| Crystal | Space group | System | Functional | Remark | cut-off frequency below which phonon modes account for 50% of the lattice heat conduction [THz] | Phonon MFP at 50% thermal conductivity accumulation [nm] |
|---|---|---|---|---|---|---|
| 3C-silicon carbide | F-43m | copper on the carbon site (Cu_{C}), charge +3, Cu relaxed off the site, like an interstitial beside a vacancy, no free-carrier scattering, 1e20 defects/cm³, 300 K, relaxation-time approximation | PBEsol (partly with r2SCAN force constants) + T-matrix and Boltzmann transport | the same calculation in r2SCAN missed its lab check on dopants that give free carriers; the defect's scattering is probably a little low; may not be converged in the phonon mesh; from a small supercell, whose images affect the defect strongly | 1.8 | 2700 |
| C | Fd-3m | Ni on C's site, charge -1, 3 unpaired electrons, no free-carrier scattering, 1e20 defects/cm³, 300 K, relaxation-time approximation | PBEsol (partly with r2SCAN force constants) + T-matrix and Boltzmann transport | the same calculation in r2SCAN missed its lab check on dopants that give free carriers; leaves out scattering by the defect's spin or reorientation; from a small supercell, whose images affect the defect strongly | 7.2 | 250 |
| zinc-blende GaAs | F-43m | K on Ga's site, charge -2, K relaxed off the site, no free-carrier scattering, 1e20 defects/cm³, 300 K, relaxation-time approximation | r2SCAN + T-matrix and Boltzmann transport | this method missed its lab check on dopants that give free carriers; the defect's scattering is probably a little low; rough, as an atom is too loosely held to be harmonic | 2.0 | 53 |
| MgO | Fm-3m | Ge on Mg's site, charge +2, no free-carrier scattering, 1e20 defects/cm³, 300 K, relaxation-time approximation | r2SCAN + T-matrix and Boltzmann transport | this method missed its lab check on dopants that give free carriers; the defect's scattering is probably a little low | 5.9 | 30 |
| 2H-aluminum nitride | - | iron at an interstitial site (Feᵢ), neutral, 2 unpaired electrons, 1e20 defects/cm³, 300 K, relaxation-time approximation | r2SCAN + T-matrix and Boltzmann transport | this method missed its lab check; leaves out scattering by the defect's spin or reorientation | 3.1 | 380 |
| ZnInGaO4 | R3m | Y on In's site, ordered model, neutral, 1e20 defects/cm³, 300 K, relaxation-time approximation | r2SCAN + T-matrix and Boltzmann transport | this method missed its lab check; the real, disordered material conducts heat much less well | 1.7 | 180 |
| ZB indium phosphide | - | germanium on the phosphorus site (Ge_{P}), charge -1, no free-carrier scattering, 1e20 defects/cm³, 300 K, relaxation-time approximation | HSE06 (partly with r2SCAN force constants) + T-matrix and Boltzmann transport | the same calculation in r2SCAN missed its lab check on dopants that give free carriers; the defect's scattering is probably a little low | 1.4 | 450 |
| bixbyite indium oxide | Ia-3 | platinum on the indium site (Pt_{In}), S6-symmetric In site, charge +1, no free-carrier scattering, 1e20 defects/cm³, 300 K, relaxation-time approximation | HSE06 (partly with r2SCAN force constants) + T-matrix and Boltzmann transport | the same calculation in r2SCAN missed its lab check on dopants that give free carriers; the defect's scattering is probably a little low | 1.5 | 120 |
| alpha-gallium oxide | R-3c | germanium on the gallium site (Ge_{Ga}), charge +1, no free-carrier scattering, 1e20 defects/cm³, 300 K, relaxation-time approximation | HSE06 (partly with r2SCAN force constants) + T-matrix and Boltzmann transport | the same calculation in r2SCAN missed its lab check on dopants that give free carriers; the defect's scattering is probably a little low | 2.6 | 59 |
| diamond cubic silicon | Fd-3m | scandium substitutional (Sc_{Si}), charge -1, no free-carrier scattering, 1e20 defects/cm³, 300 K, relaxation-time approximation | r2SCAN + T-matrix and Boltzmann transport | this method missed its lab check on dopants that give free carriers; its structure depends on the supercell's size | 1.5 | 990 |
| sapphire (alumina) | - | carbon on the aluminum site (C_{Al}), neutral, 1 unpaired electron, C relaxed off the site, 1e20 defects/cm³, 300 K, relaxation-time approximation | r2SCAN + T-matrix and Boltzmann transport | this method missed its lab check; leaves out scattering by the defect's spin or reorientation | 4.3 | 66 |
| zinc blende boron phosphide | - | silicon at an interstitial site (Siᵢ), neutral, 1e20 defects/cm³, 300 K, relaxation-time approximation | r2SCAN + T-matrix and Boltzmann transport | this method missed its lab check | 2.9 | 990 |
| zinc blende Ge₀.₅Si₀.₅ | F-43m | copper on the germanium site (Cu_{Ge}), ordered model, charge -1, no free-carrier scattering, 1e20 defects/cm³, 300 K, relaxation-time approximation | r2SCAN + T-matrix and Boltzmann transport | this method missed its lab check on dopants that give free carriers; rough, as its electronic state depends on the k-points; the real, disordered material conducts heat much less well; sensitive to a small gap between the defect's levels | 2.8 | 81 |